Computed values

SiF2 adspecies on the Si termination of Mo5Si3(110) | RPBE//rev-vdW-DF2 (remark: the same calculation in rev-vdW-DF2 missed its lab check on binding energies) | harmonic free energy of adsorption at 10 Pa (200 °C): -0.47 eV | harmonic free energy of adsorption at 10 Pa (300 °C): -0.21 eV | harmonic free energy of adsorption at 10 Pa (400 °C): 0.03 eV
adsorbed AlClI2 on Al/Ir-terminated IrAl(110) | rev-vdW-DF2 (remark: this method missed its lab check on binding energies) | harmonic free energy of adsorption at 10 Pa (200 °C): -1.85 eV | harmonic free energy of adsorption at 10 Pa (300 °C): -1.58 eV | harmonic free energy of adsorption at 10 Pa (400 °C): -1.31 eV
Al(Me-amd)I2/Al3Sc(111) (Al/Sc termination), Me-amd: N,N'-dimethylacetamidinate | optB88-vdW//rev-vdW-DF2 (remark: the same calculation in rev-vdW-DF2 missed its lab check on binding energies; an adsorbate has partly split; some starts fell apart, so it may be short-lived) | harmonic free energy of adsorption at 10 Pa (200 °C): -0.58 eV | harmonic free energy of adsorption at 10 Pa (300 °C): -0.27 eV | harmonic free energy of adsorption at 10 Pa (400 °C): 0.05 eV
surface-bound CH3CHCH2 on PtSi (011) in the b < a < c axis setting, Si-terminated | RPBE//rev-vdW-DF2 (remark: the same calculation in rev-vdW-DF2 missed its lab check on binding energies) | harmonic free energy of adsorption at 10 Pa (200 °C): 0.27 eV | harmonic free energy of adsorption at 10 Pa (300 °C): 0.55 eV | harmonic free energy of adsorption at 10 Pa (400 °C): 0.82 eV
Cl_ad on Ru(0001) | rev-vdW-DF2 (remark: this method missed its lab check on binding energies) | harmonic free energy of adsorption at 10 Pa (200 °C): -3.01 eV | harmonic free energy of adsorption at 10 Pa (300 °C): -2.80 eV | harmonic free energy of adsorption at 10 Pa (400 °C): -2.59 eV
WOCl3* on W(110) | optB88-vdW//rev-vdW-DF2 (remark: the same calculation in rev-vdW-DF2 missed its lab check on binding energies) | harmonic free energy of adsorption at 10 Pa (200 °C): -3.46 eV | harmonic free energy of adsorption at 10 Pa (300 °C): -3.15 eV | harmonic free energy of adsorption at 10 Pa (400 °C): -2.85 eV
AlF* on Mo(111) | RPBE//rev-vdW-DF2 (remark: the same calculation in rev-vdW-DF2 missed its lab check on binding energies) | harmonic free energy of adsorption at 10 Pa (200 °C): -1.51 eV | harmonic free energy of adsorption at 10 Pa (300 °C): -1.26 eV | harmonic free energy of adsorption at 10 Pa (400 °C): -1.03 eV
Al(N(CH3)2)Cl2 adsorbed on Al-terminated Al3Ta(110) | r2SCAN+rVV10//rev-vdW-DF2 (remark: the same calculation in rev-vdW-DF2 missed its lab check on binding energies) | harmonic free energy of adsorption at 10 Pa (200 °C): -1.47 eV | harmonic free energy of adsorption at 10 Pa (300 °C): -1.18 eV | harmonic free energy of adsorption at 10 Pa (400 °C): -0.90 eV
CH3CCH adsorbed on Si-terminated Mo3Si(110) | rev-vdW-DF2 (remark: this method missed its lab check on binding energies) | harmonic free energy of adsorption at 10 Pa (200 °C): -0.90 eV | harmonic free energy of adsorption at 10 Pa (300 °C): -0.63 eV | harmonic free energy of adsorption at 10 Pa (400 °C): -0.37 eV
SiCl3N(C(CH3)(NCH3))(CH3) adsorbed on Si-terminated IrSi(011) (axes b < a < c) | optB88-vdW//rev-vdW-DF2 (remark: the same calculation in rev-vdW-DF2 missed its lab check on binding energies; a lower, chelated state may have been missed) | harmonic free energy of adsorption at 10 Pa (200 °C): 0.06 eV | harmonic free energy of adsorption at 10 Pa (300 °C): 0.38 eV | harmonic free energy of adsorption at 10 Pa (400 °C): 0.69 eV
CHCNH2* on Co(0001) | optB88-vdW//rev-vdW-DF2 (remark: the same calculation in rev-vdW-DF2 missed its lab check on binding energies) | harmonic free energy of adsorption at 10 Pa (200 °C): -1.66 eV | harmonic free energy of adsorption at 10 Pa (300 °C): -1.39 eV | harmonic free energy of adsorption at 10 Pa (400 °C): -1.12 eV
SiF3I on CsCl-type RuSi(110) terminated by both Ru and Si | r2SCAN+rVV10//rev-vdW-DF2 (remark: the same calculation in rev-vdW-DF2 missed its lab check on binding energies) | harmonic free energy of adsorption at 10 Pa (200 °C): 0.62 eV | harmonic free energy of adsorption at 10 Pa (300 °C): 0.86 eV | harmonic free energy of adsorption at 10 Pa (400 °C): 1.10 eV
CH3F adspecies on the Si termination of TaSi2(10-12) | r2SCAN+rVV10//rev-vdW-DF2 (remark: the same calculation in rev-vdW-DF2 missed its lab check on binding energies) | harmonic free energy of adsorption at 10 Pa (200 °C): 0.72 eV | harmonic free energy of adsorption at 10 Pa (300 °C): 0.91 eV | harmonic free energy of adsorption at 10 Pa (400 °C): 1.09 eV
SiCl2F2 adspecies on the Si termination of CoSi2(111) | rev-vdW-DF2 (remark: this method missed its lab check on binding energies) | harmonic free energy of adsorption at 10 Pa (200 °C): 0.89 eV | harmonic free energy of adsorption at 10 Pa (300 °C): 1.12 eV | harmonic free energy of adsorption at 10 Pa (400 °C): 1.35 eV
HI* on Ni(111) | r2SCAN+rVV10//rev-vdW-DF2 (remark: the same calculation in rev-vdW-DF2 missed its lab check on binding energies; some starts fell apart, so it may be short-lived) | harmonic free energy of adsorption at 10 Pa (200 °C): 0.40 eV | harmonic free energy of adsorption at 10 Pa (300 °C): 0.61 eV | harmonic free energy of adsorption at 10 Pa (400 °C): 0.83 eV
SiH3I adsorbed on the (010) surface of NiSi with mixed Ni/Si termination (lattice parameters b < a < c) | optB88-vdW//rev-vdW-DF2 (remark: the same calculation in rev-vdW-DF2 missed its lab check on binding energies; some starts fell apart, so it may be short-lived) | harmonic free energy of adsorption at 10 Pa (200 °C): 0.21 eV | harmonic free energy of adsorption at 10 Pa (300 °C): 0.47 eV | harmonic free energy of adsorption at 10 Pa (400 °C): 0.73 eV